An O atom (neighbours Ga at 1.87 Å (which has 4 O), Zn at 2.03 Å (4 O), In at 2.06 Å (3 O), Zn at 2.17 Å (4 O); 3.27 Å from the defect) at an O vacancy (charge +2; the missing O was bonded to 2 In and 2 Zn; nearest metals In at 2.4 Å, In at 2.4 Å, Zn at 2.6 Å, Zn at 3.4 Å and Zn at 3.5 Å) in In-Ga-Zn oxide (amorphous, 2:1:3 metal atomic ratio) was studied in r²SCAN with a full core hole (remark: such values missed their lab check; a learned potential made the glass), where its O K-edge onset energy relative to that of the same atom in the defect-free cell equals -1.16 eV and its ΔE_centroid (O K-edge XAS, relative to the same atom without the defect) equals 0.10 eV.